ZrAu2Al2 (F-43m), no spin by DFT (r2SCAN) -> cell volume per atom 17.5 Å3/atom